First-principles data

Within HSE06, NaTl2V3F12 (R-3m, No. 166) is found to have a computed VBM–CBM gap of 3.0 eV.